Simulation summary

Compound, Symmetry, Method, Calculated VBM–CBM gap [eV]
NaPb2YBr8, P2/m, DFT-HSE06, 4.0